orthorhombic Na3VAs2Cl2 [Fmm2, #42], at 1 GPa / SCAN / atomic volume: 23.2 Å^3/atom
hexagonal LiCNS [P6_3mc, #186] / r2SCAN / atomic volume: 20.1 Å^3/atom